Simulation summary

Q: What does DFT-HSE06 give for an Ag interstitial defect (Agᵢ) in m-hafnium dioxide (charge 0, spin 1/2, about C1 symmetry, nucleus: Ag with 3 O at 2.13 to 2.32 Å and 4 Hf at 2.57 to 2.83 Å, part of the defect and with the most spin) (remark: this charge is never the stable one)?
A: The N↑ − N↓ in the atom's Voronoi cell is 0.222 electrons, the s-projected spin magnetization within the atom's PAW sphere is 0.073 electrons, the spin-up minus spin-down p occupation in the atom's PAW sphere is 0.016 electrons, the d-orbital spin population in the atom's PAW sphere is -0.010 electrons and the Nf↑ − Nf↓ in the atom's PAW sphere is 0.001 electrons.

Task: estimate the DFT-HSE06 result for Be on Si's site next to Ga on Si's site in 4H-SiC (space group P63mc) (4H polytype, charge 0, spin 1/2, on the hexagonal site of Si and the hexagonal site of Si, about C1 symmetry, nucleus: Si with 4 C at 1.85 to 1.91 Å, 1.87 Å from the atom with the most spin) (remark: not fully relaxed; probably depends on the cell's size).
Answer: N↑ − N↓ in the atom's Voronoi cell 0.003 electrons, s-projected spin magnetization within the atom's PAW sphere -0.002 electrons, spin-up minus spin-down p occupation in the atom's PAW sphere -0.002 electrons and d-orbital spin population in the atom's PAW sphere 0.008 electrons